With G0W0@ωB97X-D3(BJ)//ωB97X-D3(BJ), we obtain for gaseous Cr(acac)2 (name: bis(acetylacetonato)chromium) (remark: not checked against measurements) a binding energy of occupied level 7 (counted from the highest, with levels of like energy grouped) of 9.7 eV, a binding energy of occupied level 8 (counted from the highest, with levels of like energy grouped) of 10.1 eV, a binding energy of occupied level 9 (counted from the highest, with levels of like energy grouped) of 10.7 eV, a binding energy of occupied level 10 (counted from the highest, with levels of like energy grouped) of 11.2 eV, a binding energy of occupied level 11 (counted from the highest, with levels of like energy grouped) of 11.6 eV and a binding energy of occupied level 12 (counted from the highest, with levels of like energy grouped) of 12.2 eV. With harmonic transition-state theory on optB88-vdW//rev-vdW-DF2, we obtain for the reaction HCOOH* → COOH* + H* on Ru(0001) precovered with 5.9 O per nm² (1.02 nm² cell) (remark: the same calculation in rev-vdW-DF2 missed its lab check on clean surfaces' barriers; the barrier may be too high, as the path starts above the reactants' lowest state; any barrier to entering the layer is left out) a log10 of the reaction probability per collision from the gas (300 °C, if the layer doesn't block it) of -3.2.